Calculated properties

formula & symmetry & method & remark & enthalpy of formation [eV/atom] \\
\hline
InGa5P3Bi3 & P3m1 & MACE-MPA-0 (machine-learned potential) & - & -0.07 \\
tetragonal MgNi2In & No. 123 & LDA & doubtful: it includes the strain energy of another functional's geometry & -0.21 \\
tetragonal In3GaBi4 & No. 121 & LDA & - & 0.03 \\
tetragonal BaYNO & No. 123 & MACE-MPA-0 (machine-learned potential) & - & -1.77 \\